{"formula": "diamond-structure Ge (Fd-3m) in which V replaces 1.56% of the atoms (N_V = 6.8×10²⁰ cm⁻³)", "case": "neutral dopants in a periodic supercell, undoped r2SCAN lattice parameters, without SOC, CBM taken at L", "xc": "HSE06 on r²SCAN geometries", "remark": "not checked against measurements", "mean energy of the second-lowest majority-spin V d level in the conduction band (above the valence band edge) [eV]": 1.17, "bottom of the second-lowest majority-spin V d level in the conduction band (above the valence band edge) [eV]": 1.17, "top of the second-lowest majority-spin V d level in the conduction band (above the valence band edge) [eV]": 1.17, "filling of the second-lowest majority-spin V d level in the conduction band [%]": 0.0, "share on V of the second-lowest majority-spin V d level in the conduction band [%]": 28}